DFT results

- Rb₂YbBeI₆ (Cmc2₁): r²SCAN ρ 4.19 g cm⁻³, ΔE vs. competing phases 47 meV atom⁻¹, E_coh 2.88 eV atom⁻¹
- wurtzite MgSe (P63mc): r²SCAN+rVV10 ρ 3.29 g cm⁻³, ΔE vs. competing phases 19 meV atom⁻¹, E_coh 3.71 eV atom⁻¹; vs experiment: MgSe (phase not stated): density = 4.21 g/cm³, cohesive energy = 662 kJ/mol (heats of formation)
- K₂CdSnS₄ (Pc): r²SCAN ρ 3.16 g cm⁻³, ΔE vs. competing phases 17 meV atom⁻¹, E_coh 3.25 eV atom⁻¹; vs experiment: K2CdSnS4 (monoclinic): density = 3.209 g/cm³ (calculated from lattice parameters, X-ray)
- ScPdAs (F4̄3m): r²SCAN+rVV10 ρ 6.70 g cm⁻³, ΔE vs. competing phases 89 meV atom⁻¹, E_coh 5.05 eV atom⁻¹